Simulation summary

MoVIr$_{2}$ in P4/mmm, tetragonal
functional: PBEsol
bulk modulus K: 319 GPa

TaW in P4/nmm, tetragonal
functional: r2SCAN
bulk modulus K: 254 GPa

CdNS3 in R-3
functional: rVV10
bulk modulus K: 41 GPa

TiMo$_{5}$IrAg in Pmm2, orthorhombic
functional: PET-MAD-S 1.6 (machine-learned potential)
bulk modulus K: 191 GPa

CsNaAg2Se2 in P-3m1
functional: PET-MAD-S 1.6 (machine-learned potential)
bulk modulus K: 31 GPa

ZnLaPtAu in R3m
functional: PBEsol
bulk modulus K: 101 GPa

CsRbLi$_{3}$I$_{5}$ in Cm, monoclinic
functional: r2SCAN
bulk modulus K: 12 GPa

Li$_{2}$TlGaSe$_{4}$ in I$\bar{4}$, tetragonal
functional: PET-OMAD-S+D3(BJ) (machine-learned potential)
bulk modulus K: 38 GPa

Ba$_{2}$Al$_{3}$GaO$_{8}$ in P1, triclinic
functional: HSE06
bulk modulus K: 85 GPa

Cu$_{7}$Ge in Fm$\bar{3}$m, cubic
functional: vdW-DF3-opt1
bulk modulus K: 158 GPa

Ca$_{2}$H$_{2}$O$_{2}$ClBr in P3m1, trigonal
functional: PBEsol
bulk modulus K: 44 GPa

half-Heusler LiZnP
functional: PBEsol
bulk modulus K: 70 GPa

Y$_{2}$Co$_{2}$SiGe in Imma, orthorhombic
functional: PET-OMat-S (machine-learned potential)
bulk modulus K: 87 GPa

LiAlS$_{2}$ in P$\bar{4}$m2, tetragonal
functional: PBEsol
bulk modulus K: 52 GPa

LiInAs in P-3m1
functional: PBEsol
bulk modulus K: 44 GPa

NaPd$_{2}$H in Fd$\bar{3}$m, cubic
functional: optB88-vdW
bulk modulus K: 69 GPa

Sr$_{2}$YScNi$_{4}$Zn$_{2}$ in C222, orthorhombic
functional: PBEsol
bulk modulus K: 72 GPa

CuMgAs in P63mc
functional: HSE06
bulk modulus K: 61 GPa

Hf2Al in P-62m
functional: PBEsol
bulk modulus K: 113 GPa

MgY$_{2}$Te$_{4}$ in R$\bar{3}$m, rhombohedral
functional: LDA
bulk modulus K: 37 GPa

Lu$_{5}$TlWO$_{12}$ in P1, triclinic
functional: PBEsol
bulk modulus K: 151 GPa

SrCa$_{2}$As$_{2}$ in P$\bar{3}$m1, trigonal
functional: PBEsol
bulk modulus K: 40 GPa

IrAsTe in Pca21
functional: PET-MAD-S 1.6 (machine-learned potential)
bulk modulus K: 134 GPa

Al2Ga2TeSSe4 in Pm, #6
functional: rVV10
bulk modulus K: 38 GPa

ordered Rb$_{0.2}$K$_{0.8}$F in C2/m, monoclinic
functional: PET-MAD-S 1.6 (machine-learned potential)
bulk modulus K: 34 GPa

LaNiAl$_{3}$ in I4mm, tetragonal
functional: SOGGA
bulk modulus K: 94 GPa

Ti$_{4}$TaPd$_{3}$ in P4/mmm, tetragonal
functional: PET-MAD-S 1.6 (machine-learned potential)
bulk modulus K: 146 GPa

NiAu$_{5}$ in Cmmm, orthorhombic
functional: PBEsol
bulk modulus K: 180 GPa

ScZnGa2 in R-3m
functional: PET-MAD-S 1.6 (machine-learned potential)
bulk modulus K: 82 GPa

BaLa2Cu in P4mm
functional: HSE06
bulk modulus K: 22 GPa

CaRhSn3 in I4mm
functional: PBEsol
bulk modulus K: 73 GPa

Sc$_{3}$WRu$_{4}$ in P4/mmm, tetragonal
functional: SevenNet-0 (machine-learned potential)
bulk modulus K: 192 GPa